Relaxed structures from a DFT study of these cases:
- B on Si's site with added H near the interface of HfO2/SiO2 on Si0.75Ge0.25(001) strained to Si
- B on Si's site near the interface of HfO2/SiO2 on Si0.75Ge0.25(001) strained to Si

They can include metastable forms and reference structures, such as a clean host or a free molecule. Learned potentials proposed many of the starting structures, and made any amorphous part.

A periodic cell (BGe22H5Hf33O130Si99), relaxed in r2SCAN:
290
Lattice="10.8885 0 0 0 10.8885 0 1.0626 -0.3853 38.1647" pbc="T T T"
O 2.816 2.718 0.087
O 8.28 8.092 0.138
Si 4.022 3.815 0.236
Si 9.448 9.224 0.214
Si 1.565 1.704 0.326
Si 1.965 7.006 0.297
Si 4.037 9.339 0.292
Si 7.175 6.935 0.406
Si 7.472 1.752 0.489
Si 9.109 3.519 0.493
Ge 2.787 0.005 1.545
Si 0.207 8.08 1.507
Si 8.474 -0.003 1.643
Si 5.642 2.713 1.613
Si 3.03 5.452 1.646
Ge 5.551 8.123 1.638
Ge 8.264 5.335 1.736
Ge 10.92 2.695 1.768
Si 4.255 1.317 2.943
Ge 1.518 4.152 3.003
Si 9.767 6.731 2.968
Si 1.481 9.465 2.973
Ge 6.98 9.555 2.978
Si 6.879 4.03 3.136
Si 4.295 6.747 3.118
Si 9.727 1.236 3.18
Si 5.566 -0.023 4.379
Ge 2.888 2.672 4.362
Si 8.303 2.651 4.433
Si 0.155 5.443 4.439
Si 2.866 8.139 4.374
Ge 8.356 8.094 4.355
Si 5.606 5.401 4.515
Si 0.213 10.778 4.474
Si 1.543 1.3 5.807
Si 6.93 1.301 5.757
Si 4.214 4.035 5.791
Si 9.688 4.03 5.786
Si 1.517 6.79 5.758
Si 6.992 6.756 5.827
Si 4.237 9.483 5.775
Si 9.695 9.452 5.779
Ge 8.302 -0.072 7.138
Si 2.913 -0.028 7.176
Ge 5.561 2.64 7.154
Si 11.049 2.661 7.162
Ge 2.856 5.413 7.157
Si 8.358 5.4 7.18
Si 5.597 8.112 7.164
Ge 11.016 8.077 7.179
Si 9.685 1.294 8.523
Si 1.498 4.037 8.544
Ge 6.943 4.045 8.547
Si 4.244 1.29 8.601
Si 4.248 6.749 8.555
Si 9.669 6.727 8.611
Si 6.954 9.443 8.551
Ge 1.514 9.495 8.554
Si 5.625 -0.099 9.93
Si 10.972 -0.077 9.919
Ge 8.302 2.611 9.946
Si 2.898 2.729 9.902
Si 5.569 5.397 9.945
Si 11.052 5.376 9.95
Ge 2.887 8.094 9.981
Si 8.293 8.103 9.955
Si 1.5 1.323 11.118
Si 9.656 4.035 11.262
Si 6.91 6.75 11.304
Si 4.315 9.447 11.327
Si 6.953 1.204 11.361
Si 4.255 4.049 11.366
Si 1.484 6.734 11.371
Si 9.627 9.458 11.367
Ge 2.894 0.03 12.495
Ge 11.001 2.584 12.53
Si 5.615 2.591 12.682
Ge 8.283 5.387 12.664
Si 2.92 5.469 12.742
Si 10.98 8.094 12.737
Si 8.267 -0.131 12.829
Ge 5.604 8.053 12.827
Ge 1.479 4.011 13.875
Si 1.525 9.573 13.865
Si 4.222 1.275 14.044
Si 7.036 3.87 14.023
Si 9.722 1.24 14.051
Si 9.578 6.761 14.138
Si 4.036 6.925 14.29
Ge 6.941 9.421 14.399
H 6.096 4.604 14.892
Si 2.6 2.469 15.211
Si 10.846 5.159 15.223
Si 0.488 0.169 15.304
Si 8.706 2.862 15.334
Si 3.117 8.824 15.366
Si 4.969 10.393 15.406
O 4.635 6.105 15.604
O 1.543 1.341 15.752
O 9.776 4.031 15.805
Si 8.08 7.72 15.755
O 6.862 6.711 16.209
H 0.751 5.784 16.301
O 3.095 3.278 16.522
B 5.682 6.067 16.466
O 8.189 2.142 16.706
O 11.094 10.273 16.718
H 5.203 -0.048 16.809
O 2.386 8.702 16.86
O 8.869 8.055 17.161
Si 1.215 9.462 17.716
O 6.614 3.745 17.96
Si 2.712 3.508 18.075
Si 5.495 4.923 18.146
Si 7.914 2.803 18.165
O 1.173 4.082 18.22
O 10.104 5.964 18.192
Si 9.785 7.537 18.409
O 11.172 8.372 18.469
O 9.327 3.497 18.626
O 3.959 4.451 18.552
O 2.816 2.087 18.834
Si 10.591 4.534 18.812
O 1.946 10.444 18.779
O 7.416 1.671 19.193
O 6.048 5.697 19.471
Si 2.125 0.901 19.679
O 8.982 7.747 19.831
O 0.633 1.435 20.066
O 6.723 10.15 20.144
Si 7.576 0.637 20.416
O 10.789 4.755 20.392
O 9.186 0.368 20.524
O 2.971 0.616 21.023
Si 6.432 5.25 20.974
Si 10.436 1.12 21.198
O 7.872 4.584 21.25
Si 9.211 8.033 21.415
Hf 6.042 8.862 21.465
O 5.313 4.214 21.573
O 6.421 6.712 21.708
O 10.385 9.004 21.735
O 7.153 1.24 21.845
O 3.275 5.798 21.814
Hf 9.757 4.519 21.993
O 4.196 8.268 22.046
O 10.052 2.473 22.08
O 7.88 8.628 22.244
O 2.892 3.178 22.315
Si 3.921 4.409 22.341
O 9.357 6.631 22.277
O 1.588 7.754 22.282
O 11.072 0.33 22.468
Si 3.046 7.228 22.52
O 5.422 10.319 22.736
Hf 3.184 1.071 22.937
O 11.326 4.861 23.31
Hf 0.723 9.277 23.267
O 2.615 9.997 23.438
Hf 7.6 6.67 23.517
Hf 6.613 0.877 23.715
O 4.935 1.988 23.75
O 1.622 1.849 23.88
O 3.867 4.639 23.999
O 6.495 5.034 23.983
Hf 10.462 1.574 24.106
O 8.887 4.895 24.122
O 8.439 2.012 24.189
O 3.366 7.243 24.197
O 5.902 7.642 24.234
Hf 1.877 3.861 24.329
Hf 4.464 9.224 24.285
O 11.493 7.86 24.8
Hf 10.453 6.069 24.895
O 10.661 10.63 24.876
O 8.757 7.486 24.966
Hf 5.061 5.946 25.149
O 6.248 10.168 25.054
O 3.745 0.358 25.222
Hf 7.53 3.635 25.178
O 11.027 3.1 25.409
O 1.402 5.509 25.629
O 6.604 1.691 25.72
Hf 4.566 2.217 25.889
O 2.742 3.038 26.051
O 5.609 4.032 26.09
Hf 2.177 7.344 26.163
O 3.736 8.797 26.188
O 6.726 6.28 26.487
O 3.777 6.047 26.666
O 8.627 9.787 26.689
O 9.815 6.013 26.773
Hf 6.841 -0.234 26.923
Hf 10.545 10.445 26.935
O 1.478 0.796 26.998
Hf 8.316 7.601 26.956
O 1.294 9.136 27.025
O 8.016 3.77 27.074
Hf 3.04 10.492 27.066
O 9.945 1.474 27.185
Hf 0.953 2.733 27.305
O 4.712 0.9 27.518
O 6.515 8.824 27.719
Hf 6.524 4.922 28.053
O 1.961 6.921 28.227
O 9.981 7.951 28.198
O 7.287 1.138 28.358
O 10.408 3.922 28.362
Hf 8.895 2.504 28.539
O 2.256 3.798 28.471
O 4.918 3.669 28.605
Hf 3.386 5.483 28.645
O 8.037 6.174 28.713
Hf 9.968 5.86 28.914
O 5.233 6.392 29.004
O 2.781 9.732 29.027
O 10.637 10.346 29.02
Hf 0.842 8.519 29.136
Hf 5.611 1.887 29.362
O 0.932 1.873 29.5
Hf 5.77 8.33 29.545
O 7.308 3.469 29.564
O 5.423 10.485 29.818
O 3.74 1.511 30.051
Hf 2.365 2.971 30.349
O 11.086 6.935 30.275
O 9.289 1.884 30.434
O 2.914 5.115 30.532
O 7.382 8.187 30.524
Hf 10.907 0.492 30.737
Hf 3.622 10.366 30.679
O 9.539 4.665 30.896
O 4.409 8.47 31.049
O 0.912 9.361 31.045
O 5.855 2.502 31.399
Hf 7.934 3.239 31.553
O 1.951 0.852 31.75
O 1.057 3.688 31.802
Si 10.577 4.498 32.113
Si 7.708 8.393 32.093
O 3.502 3.377 32.222
O 7.069 4.922 32.223
Hf 11.16 7.865 32.298
O 9.882 0.083 32.425
O 2.388 7.211 32.416
O 9.168 7.832 32.36
O 7.46 9.944 32.451
Hf 2.512 5.18 32.605
Si 4.83 2.596 32.669
O 7.807 1.695 32.782
O 11.231 5.808 32.782
O 6.497 7.583 32.914
O 3.209 9.83 32.858
O 4.258 1.11 33.034
Si 8.408 0.233 33.066
Si 2.744 0.468 33.141
O 4.716 5.936 33.084
Hf 4.047 7.945 33.12
O 9.754 3.573 33.208
Si 6.365 5.929 33.237
O 5.427 3.309 34.01
O 11.181 8.705 34.099
O 1.908 0.765 34.453
O 2.434 5.163 34.567
O 8.257 0.038 34.688
O 7.167 5.817 34.653
Si 9.965 3.41 34.87
O 3.408 7.575 34.977
O 11.493 2.866 35.211
O 8.776 2.477 35.408
O 9.62 4.886 35.417
O 9.241 7.438 35.4
O 3.472 2.513 35.484
Si 5.099 2.769 35.53
Si 10.741 8.105 35.523
Si 1.938 1.938 35.581
Si 8.469 6.03 35.612
Si 2.427 6.409 35.593
Si 7.792 1.208 35.699
O 6.18 1.536 35.65
O 11.808 6.941 35.872
O 5.426 3.744 36.799
O 10.792 9.164 36.786
O 1.831 1.234 37.037
O 2.82 5.815 37.061
O 7.845 5.939 37.109
O 8.104 0.729 37.202
H 10.671 3.567 37.34
H 5.757 9.526 37.251
O 3.982 7.86 37.983

A periodic cell (BGe22H5Hf33O130Si99), relaxed in r2SCAN:
290
Lattice="10.8885 0 0 0 10.8885 0 1.0626 -0.3853 38.1647" pbc="T T T"
O 2.803 2.747 0.079
O 8.267 8.118 0.124
Si 4.013 3.839 0.228
Si 9.438 9.247 0.204
Si 1.556 1.728 0.323
Si 1.952 7.028 0.295
Si 4.016 9.367 0.265
Si 7.163 6.96 0.395
Si 7.463 1.775 0.484
Si 9.096 3.546 0.479
Ge 2.777 0.03 1.531
Si 0.194 8.104 1.498
Si 8.468 0.023 1.632
Si 5.632 2.739 1.602
Si 3.024 5.478 1.637
Ge 5.536 8.158 1.609
Ge 8.252 5.362 1.724
Ge 10.907 2.726 1.753
Si 4.241 1.345 2.927
Ge 1.504 4.183 2.986
Si 9.752 6.758 2.955
Si 1.469 9.493 2.957
Ge 6.963 9.584 2.955
Si 6.865 4.059 3.122
Si 4.286 6.787 3.095
Si 9.717 1.267 3.164
Ge 2.873 2.703 4.341
Ge 8.337 8.124 4.333
Si 5.553 0.006 4.359
Si 8.292 2.68 4.414
Si 0.142 5.472 4.423
Si 2.853 8.169 4.356
Si 5.593 5.443 4.49
Si 0.202 10.81 4.454
Si 6.914 1.335 5.733
Si 1.499 6.824 5.739
Si 9.675 9.488 5.749
Si 1.528 1.333 5.786
Si 4.191 4.086 5.755
Si 9.676 4.059 5.768
Si 6.979 6.787 5.808
Si 4.224 9.514 5.753
Si 2.899 0.005 7.147
Ge 8.288 -0.038 7.113
Ge 5.547 2.701 7.102
Si 11.035 2.69 7.144
Ge 2.829 5.444 7.14
Si 5.582 8.142 7.142
Ge 10.99 8.113 7.148
Si 8.348 5.432 7.159
Si 9.668 1.325 8.503
Si 4.23 1.36 8.534
Si 1.472 4.068 8.535
Ge 6.931 4.078 8.522
Si 4.229 6.779 8.529
Ge 1.487 9.53 8.516
Si 6.946 9.47 8.522
Si 9.657 6.76 8.588
Si 5.626 -0.005 9.835
Si 10.953 -0.048 9.895
Ge 8.29 2.649 9.926
Si 2.882 2.756 9.876
Si 5.551 5.426 9.914
Si 11.024 5.409 9.944
Ge 2.853 8.128 9.935
Si 8.279 8.124 9.937
Si 1.461 1.371 11.095
Si 4.26 9.591 11.171
Si 6.946 1.232 11.331
Si 4.25 4.067 11.335
Si 9.596 4.094 11.268
Si 6.861 6.796 11.281
Si 9.621 9.476 11.345
Si 1.472 6.762 11.353
Ge 2.851 0.068 12.462
Ge 10.977 2.643 12.506
Ge 5.539 8.258 12.629
Si 5.599 2.598 12.659
Ge 8.189 5.415 12.695
Si 2.93 5.494 12.706
Si 10.961 8.102 12.73
Si 8.262 -0.112 12.8
Si 1.583 9.523 13.846
Ge 1.49 4.04 13.857
Si 9.773 1.207 14.008
Si 4.214 1.271 14.011
Si 7.044 3.791 14.054
Si 9.539 6.77 14.131
Si 4.146 7.015 14.103
Ge 6.933 9.406 14.34
O 5.435 6.353 14.893
H 6.164 4.285 15.132
Si 2.602 2.474 15.181
Si 10.83 5.165 15.203
Si 0.536 0.138 15.259
Si 8.761 2.8 15.307
Si 3.166 8.768 15.376
Si 4.983 10.392 15.372
O 1.55 1.342 15.724
Si 7.97 7.606 15.741
O 9.787 4.009 15.782
B 6.203 6.501 15.999
H 0.719 5.793 16.292
O 3.092 3.286 16.498
O 8.223 2.106 16.691
O 11.105 10.265 16.677
H 5.222 -0.025 16.767
O 2.382 8.677 16.849
O 5.707 6.044 17.171
O 8.731 7.933 17.194
Si 1.197 9.439 17.688
O 6.639 3.725 17.906
Si 7.939 2.771 18.142
Si 2.728 3.481 18.058
O 1.2 4.072 18.233
O 10.11 5.93 18.205
Si 5.55 4.863 18.265
Si 9.737 7.495 18.396
O 11.11 8.36 18.406
O 4.001 4.411 18.525
O 9.344 3.467 18.619
O 2.825 2.053 18.806
Si 10.607 4.506 18.819
O 1.917 10.412 18.774
O 7.425 1.658 19.186
O 6.078 5.55 19.61
Si 2.128 0.874 19.666
O 8.982 7.706 19.848
O 0.646 1.426 20.07
O 6.75 10.13 20.161
Si 7.588 0.629 20.419
O 10.795 4.716 20.401
O 9.199 0.368 20.543
O 2.979 0.601 21.012
Si 6.46 5.16 21.114
Si 10.462 1.102 21.212
O 7.901 4.502 21.369
Si 9.233 7.997 21.426
Hf 6.073 8.827 21.473
O 5.335 4.124 21.685
O 10.41 8.97 21.734
O 7.152 1.239 21.842
O 3.322 5.76 21.843
O 6.446 6.655 21.774
Hf 9.804 4.495 22.031
O 10.095 2.449 22.112
O 4.227 8.232 22.053
O 2.875 3.155 22.349
O 9.382 6.602 22.299
O 1.62 7.716 22.289
O 7.905 8.592 22.26
Si 3.925 4.364 22.399
O 11.104 0.299 22.473
Si 3.079 7.195 22.535
O 5.463 10.277 22.741
Hf 3.18 1.042 22.937
O 11.358 4.851 23.345
Hf 0.748 9.241 23.269
O 2.64 9.966 23.435
Hf 7.633 6.652 23.56
Hf 6.627 0.86 23.714
O 4.934 1.949 23.75
O 1.637 1.811 23.917
O 6.519 5.012 24.013
Hf 10.48 1.537 24.125
O 3.872 4.598 24.051
O 8.456 1.983 24.199
O 8.915 4.88 24.164
O 3.396 7.214 24.211
O 5.929 7.624 24.27
Hf 4.491 9.2 24.299
Hf 1.882 3.826 24.372
O 11.527 7.832 24.809
Hf 10.477 6.05 24.932
O 10.674 10.589 24.883
O 8.792 7.48 24.997
O 6.262 10.156 25.063
O 3.753 0.331 25.232
Hf 7.552 3.61 25.198
Hf 5.083 5.925 25.174
O 11.035 3.07 25.43
O 6.615 1.676 25.72
O 1.419 5.481 25.671
Hf 4.577 2.196 25.886
O 2.753 3.005 26.088
O 5.626 4.009 26.115
Hf 2.201 7.323 26.183
O 3.754 8.778 26.199
O 6.746 6.262 26.506
O 3.8 6.03 26.688
O 8.635 9.772 26.706
O 9.831 5.995 26.803
Hf 6.85 -0.248 26.933
Hf 10.557 10.419 26.947
O 1.482 0.77 27.008
Hf 8.329 7.589 26.983
O 1.309 9.112 27.036
O 8.031 3.753 27.092
Hf 3.051 10.475 27.073
O 9.95 1.448 27.196
Hf 0.963 2.708 27.334
O 4.721 0.89 27.522
O 6.52 8.812 27.728
Hf 6.538 4.906 28.073
O 1.984 6.909 28.246
O 9.993 7.941 28.214
O 7.292 1.124 28.367
O 10.416 3.901 28.38
O 2.26 3.787 28.491
Hf 8.904 2.482 28.551
O 4.925 3.667 28.632
Hf 3.405 5.463 28.666
O 8.049 6.161 28.734
Hf 9.98 5.839 28.934
O 5.249 6.38 29.022
O 2.792 9.72 29.036
O 10.65 10.33 29.031
Hf 0.858 8.502 29.148
Hf 5.616 1.874 29.371
O 0.942 1.855 29.506
O 7.318 3.451 29.574
Hf 5.775 8.322 29.554
O 5.429 10.478 29.828
O 3.745 1.501 30.058
O 11.101 6.919 30.286
O 9.299 1.87 30.446
Hf 2.37 2.958 30.365
O 2.922 5.103 30.549
O 7.391 8.187 30.526
Hf 10.914 0.476 30.748
Hf 3.628 10.358 30.688
O 9.545 4.657 30.901
O 4.413 8.461 31.056
O 0.923 9.349 31.055
O 5.859 2.492 31.405
Hf 7.939 3.227 31.563
O 1.957 0.843 31.756
O 1.059 3.676 31.812
Si 10.58 4.49 32.12
Si 7.714 8.382 32.096
O 3.503 3.362 32.233
O 7.069 4.912 32.22
Hf 11.166 7.853 32.305
O 9.886 0.069 32.433
O 2.391 7.2 32.424
O 9.173 7.816 32.361
O 7.465 9.93 32.463
Hf 2.516 5.17 32.618
Si 4.834 2.585 32.674
O 7.809 1.682 32.787
O 11.235 5.797 32.792
O 6.498 7.571 32.909
O 3.212 9.821 32.865
O 4.264 1.098 33.041
Si 8.412 0.222 33.074
Si 2.749 0.459 33.148
O 4.716 5.926 33.089
Hf 4.051 7.936 33.126
O 9.747 3.568 33.208
Si 6.366 5.918 33.235
O 5.433 3.306 34.009
O 11.184 8.708 34.096
O 1.909 0.762 34.455
O 2.434 5.16 34.578
O 7.17 5.81 34.649
O 8.257 0.035 34.697
Si 9.961 3.409 34.872
O 3.409 7.572 34.98
O 11.49 2.865 35.204
O 8.769 2.479 35.408
O 9.62 4.888 35.414
O 9.242 7.441 35.392
O 3.47 2.515 35.477
Si 5.096 2.771 35.53
Si 10.74 8.111 35.52
Si 1.935 1.941 35.578
Si 8.47 6.033 35.607
Si 2.424 6.411 35.598
Si 7.786 1.209 35.701
O 6.174 1.536 35.653
O 11.805 6.947 35.871
O 5.422 3.757 36.789
O 10.789 9.178 36.775
O 1.825 1.244 37.035
O 2.812 5.821 37.066
O 7.842 5.95 37.102
O 8.097 0.735 37.204
H 5.722 9.553 37.216
H 10.658 3.592 37.325
O 3.957 7.886 37.969

A periodic cell (BGe22H5Hf33O130Si99, charge +2), relaxed in r2SCAN:
290
Lattice="10.8885 0 0 0 10.8885 0 1.0626 -0.3853 38.1647" pbc="T T T"
O 2.849 2.704 0.142
Si 4.049 3.809 0.22
O 8.323 8.076 0.2
Si 9.48 9.218 0.199
Si 1.585 1.7 0.31
Si 2.002 6.995 0.265
Si 4.088 9.333 0.297
Si 7.21 6.92 0.398
Si 7.501 1.744 0.462
Si 9.15 3.512 0.485
Si 0.254 8.076 1.516
Ge 2.822 -0.006 1.57
Si 5.683 2.71 1.625
Si 8.504 -0.005 1.652
Si 3.057 5.444 1.656
Ge 5.594 8.112 1.675
Ge 0.058 2.686 1.798
Ge 8.303 5.315 1.76
Si 4.299 1.308 2.944
Ge 1.56 4.137 3.008
Si 9.816 6.718 2.961
Si 1.519 9.451 2.993
Ge 7.027 9.546 2.988
Si 4.327 6.729 3.134
Si 9.758 1.22 3.2
Si 6.917 4.014 3.158
Si 5.609 -0.034 4.417
Ge 2.935 2.657 4.405
Si 2.906 8.125 4.413
Ge 8.409 8.079 4.394
Si 8.341 2.639 4.473
Si 0.189 5.423 4.474
Si 0.253 10.765 4.507
Si 5.645 5.386 4.551
Si 1.589 1.282 5.841
Si 6.976 1.281 5.791
Si 4.264 4.015 5.83
Si 9.733 4.011 5.822
Si 1.563 6.762 5.786
Si 9.748 9.432 5.815
Si 4.285 9.467 5.806
Si 7.043 6.738 5.854
Si 2.965 -0.047 7.226
Si 0.214 2.647 7.212
Ge 5.609 2.614 7.221
Ge 2.9 5.388 7.223
Si 8.41 5.385 7.233
Si 5.654 8.097 7.212
Ge 11.065 8.05 7.24
Ge 8.348 10.794 7.198
Si 9.741 1.275 8.562
Si 1.545 4.009 8.611
Ge 6.995 4.03 8.59
Si 4.314 6.726 8.595
Si 7.007 9.419 8.609
Ge 1.581 9.462 8.596
Si 4.295 1.258 8.667
Si 9.725 6.698 8.675
Ge 8.358 2.595 10.007
Si 2.953 2.705 9.983
Si 5.624 5.372 10.02
Si 11.115 5.351 10.045
Ge 2.959 8.066 10.05
Si 8.345 8.079 10.029
Si 5.679 10.754 10.019
Si 11.033 10.783 9.968
Si 1.562 1.276 11.175
Si 9.691 4.013 11.339
Si 7.016 1.195 11.42
Si 4.307 4.034 11.448
Si 6.955 6.733 11.376
Si 4.391 9.383 11.42
Si 9.702 9.433 11.415
Si 1.588 6.697 11.452
Ge 2.951 -0.018 12.586
Ge 11.051 2.534 12.595
Si 5.673 2.574 12.76
Ge 8.308 5.365 12.771
Si 11.077 8.073 12.785
Si 3.037 5.473 12.882
Si 8.342 10.744 12.866
Ge 5.644 7.969 12.976
Ge 1.536 3.983 13.887
Si 1.651 9.476 13.964
Si 4.289 1.236 14.113
Si 9.795 1.185 14.121
Si 7.042 3.863 14.16
Si 9.682 6.745 14.165
Ge 7.02 9.429 14.419
Si 4.251 6.723 14.597
O 6.013 4.552 15.232
Si 2.633 2.441 15.256
Si 10.923 5.12 15.279
Si 0.576 0.09 15.369
Si 8.763 2.826 15.396
Si 3.251 8.696 15.481
Si 5.051 10.356 15.484
O 1.591 1.303 15.781
O 9.845 3.995 15.834
Si 8.269 7.827 15.772
B 5.364 5.492 15.958
H 0.84 5.759 16.337
O 7.039 6.825 16.334
O 3.064 3.313 16.54
O 8.172 2.136 16.74
O 11.193 10.2 16.773
H 5.328 -0.076 16.874
O 2.494 8.649 16.953
O 9.039 8.195 17.162
H 7.069 6.772 17.301
Si 1.316 9.414 17.799
O 6.5 3.725 17.914
Si 5.335 4.877 18.009
Si 2.62 3.508 18.099
O 10.069 5.989 18.133
Si 7.821 2.826 18.181
O 1.074 4.052 18.19
Si 9.862 7.569 18.44
O 9.222 3.558 18.616
O 3.837 4.479 18.582
O 11.288 8.317 18.552
O 2.768 2.081 18.818
Si 10.513 4.556 18.802
O 2.021 10.426 18.826
O 7.318 1.709 19.206
O 5.98 5.778 19.237
Si 2.114 0.905 19.71
O 8.98 7.784 19.795
O 0.601 1.406 20.038
O 6.655 10.177 20.104
O 9.135 0.392 20.446
Si 7.52 0.648 20.404
O 10.737 4.811 20.362
Si 6.366 5.348 20.787
O 2.967 0.65 21.04
O 7.807 4.678 21.081
Si 10.373 1.137 21.157
O 5.245 4.327 21.414
Si 9.162 8.08 21.392
O 6.36 6.79 21.549
Hf 5.966 8.923 21.454
O 10.33 9.055 21.707
O 7.136 1.227 21.848
O 3.19 5.852 21.759
Hf 9.662 4.545 21.946
O 9.975 2.508 22.002
O 4.119 8.32 21.999
O 9.299 6.666 22.229
O 7.822 8.668 22.202
O 2.886 3.214 22.263
Si 3.883 4.473 22.259
O 1.516 7.803 22.257
O 10.986 0.368 22.445
Si 2.975 7.277 22.48
O 5.332 10.387 22.728
Hf 3.174 1.118 22.951
O 11.258 4.872 23.247
Hf 0.664 9.327 23.25
Hf 7.53 6.707 23.439
O 2.553 10.042 23.432
Hf 6.568 0.902 23.722
O 1.572 1.901 23.818
O 4.917 2.053 23.755
O 3.83 4.705 23.921
O 6.437 5.077 23.917
O 8.825 4.917 24.044
Hf 10.412 1.625 24.067
O 5.838 7.679 24.141
O 8.389 2.059 24.159
O 3.302 7.293 24.159
Hf 1.843 3.91 24.264
Hf 4.396 9.264 24.26
Hf 10.395 6.096 24.831
O 11.419 7.901 24.772
O 10.62 -0.198 24.854
O 8.68 7.494 24.902
O 6.201 10.186 25.038
Hf 7.476 3.676 25.135
Hf 5.008 5.986 25.096
O 3.706 0.406 25.195
O 10.989 3.144 25.369
O 1.353 5.55 25.558
O 6.57 1.716 25.718
Hf 4.532 2.258 25.898
O 2.704 3.084 25.992
O 5.564 4.077 26.034
Hf 2.117 7.377 26.119
O 3.688 8.826 26.16
O 6.674 6.313 26.442
O 3.722 6.077 26.62
O 9.767 6.04 26.715
O 8.593 9.811 26.651
Hf 6.802 -0.216 26.906
Hf 8.274 7.623 26.903
Hf 10.504 10.484 26.904
O 1.448 0.836 26.978
O 7.971 3.797 27.034
O 1.249 9.17 26.995
Hf 3 10.519 27.043
O 9.916 1.514 27.16
Hf 0.915 2.773 27.252
O 4.678 0.906 27.503
O 6.494 8.836 27.699
Hf 6.48 4.948 28.005
O 1.897 6.935 28.187
O 9.943 7.966 28.16
O 7.261 1.155 28.34
O 10.373 3.957 28.33
O 2.229 3.815 28.435
Hf 8.857 2.539 28.507
O 4.892 3.655 28.534
Hf 3.332 5.516 28.597
O 7.996 6.196 28.669
Hf 9.93 5.895 28.867
O 5.187 6.404 28.967
O 2.743 9.744 28.997
O 10.597 10.371 28.995
Hf 11.687 8.548 29.101
Hf 5.586 1.901 29.334
O 0.903 1.901 29.493
O 7.27 3.497 29.54
Hf 5.753 8.336 29.522
O 5.39 10.481 29.788
O 3.719 1.522 30.043
Hf 2.346 2.99 30.316
O 11.038 6.968 30.254
O 9.251 1.905 30.407
O 2.89 5.138 30.499
O 7.359 8.194 30.52
Hf 3.59 10.371 30.646
Hf 10.878 0.519 30.707
O 9.512 4.674 30.891
O 4.388 8.475 31.032
O 0.893 9.385 31.017
O 5.84 2.512 31.383
Hf 7.909 3.256 31.52
O 1.93 0.869 31.744
O 1.049 3.712 31.781
Si 10.564 4.514 32.095
Si 7.688 8.422 32.082
O 3.494 3.405 32.2
O 7.065 4.938 32.232
Hf 11.138 7.884 32.258
O 9.867 0.108 32.409
O 2.372 7.232 32.402
O 9.15 7.872 32.369
O 7.436 9.976 32.435
Si 4.814 2.616 32.648
Hf 2.496 5.202 32.566
O 7.8 1.732 32.791
O 11.214 5.83 32.76
O 3.204 9.851 32.844
O 6.486 7.609 32.918
Si 8.393 0.261 33.042
Si 2.732 0.487 33.122
O 4.238 1.144 33.052
O 4.709 5.956 33.079
Hf 4.037 7.965 33.087
O 9.771 3.586 33.214
Si 6.356 5.954 33.23
O 5.415 3.325 34.001
O 11.19 8.699 34.091
O 1.912 0.779 34.455
O 2.419 5.172 34.545
O 8.257 0.051 34.674
O 7.16 5.84 34.659
Si 9.975 3.423 34.859
O 3.407 7.593 34.971
O 11.498 2.88 35.243
O 8.799 2.486 35.435
O 9.622 4.891 35.434
O 9.248 7.447 35.43
O 3.478 2.525 35.523
Si 5.104 2.778 35.509
Si 10.755 8.101 35.505
Si 1.943 1.951 35.571
Si 8.472 6.037 35.597
Si 2.433 6.42 35.559
Si 7.803 1.221 35.678
O 6.192 1.557 35.663
O 11.821 6.951 35.905
O 5.433 3.747 36.802
O 10.8 9.164 36.789
O 1.844 1.245 37.047
O 2.848 5.819 37.04
O 7.861 5.942 37.117
O 8.11 0.727 37.195
H 5.816 9.527 37.27
H 10.743 3.597 37.359
O 4.043 7.844 38.01
